DFT results

Crystal  Space group  Method  Result
MgAg2GeSe4  I-4  r2SCAN+D3(BJ)-ATM  formation energy -0.53 eV per atom
YGa4N5  I4/m  PET-OMAD-S+D3(BJ) (machine-learned potential)  polycrystalline shear modulus in the Voigt-Reuss-Hill approximation 107.5 GPa; VRH Young's modulus 271.0 GPa; C11 386.6 GPa; C12 135.0 GPa; C13 106.2 GPa; C33 264.4 GPa
CoPtRuV  P-1  HSE06  calculated energy gap 0.00 eV
CdIn2N8P2Zn3  P1  WC  average electron effective mass 0.24 m_0
BrCl2GaRb  P1  r2SCAN  average distance between each Br atom and its closest neighbour 2.390 Å
Al2CO  I-42d  PBEsol  ε(0) 11.5
CoCuMg2Zn2  C2/m  r2SCAN  electronic density of states near the Fermi level (within about 0.4 eV) 0.435 states/eV per atom; ω_max(Γ) of the simulation cell 313.7 cm-1; enthalpy of mixing ΔH_mix from the R-3m end members Mg2CoZn3 and Mg2CoCu3 -28.82 meV/atom
Al2InN4Sc  P-4m2  LDA  calculated energy gap 1.94 eV